Simulation summary

Formula & Method & Equilibrium interfacial distance d0 [Å] \\
\hline
Hf(0001) on LaOCl(001) (matlockite structure) & r2SCAN+rVV10 & 1.86 \\
Ni (001)/baddeleyite-structured HfO2 (−111) stack & r2SCAN+rVV10 & 1.38 \\